Computed values

- wet-chemical oxidation of the Si-Si bond in the silicon model cluster SiH<sub>3</sub>-SiH<sub>3</sub> by aqueous H<sub>2</sub>O<sub>2</sub>, 2 extra explicit H2O, [etchant] = 1 M, multistep oxidation pathway: ωB97M-V/SMD//B3LYP-D4 (remark: this method missed its lab check) electronic energy of the reactant complex relative to the separated reactants -13.5 kJ/mol, electronic energy of the first transition state relative to the separated reactants (Si-O forms) 76.6 kJ/mol, electronic energy of the intermediate relative to the separated reactants (with the bond whole) 69.9 kJ/mol, electronic energy of the second transition state relative to the separated reactants (Si-O forms, Si-Si breaks and O-O breaks) 80.8 kJ/mol, electronic energy of the product complex relative to the separated reactants -524.1 kJ/mol